Calculated properties

Formula  Space group  Method  Largest spin moment on one atom [μB]
K4CrPtF12  R-3m  PBE  1.620